Calculated properties

We ran r2SCAN+rVV10 on HgCdSe2 (R3m) and found that its C_abs/V of a small sphere in water (400–700 nm) is 7.7 μm²/μm³ and its C_abs/V of a small sphere in water (700–1350 nm) is 2.7 μm²/μm³.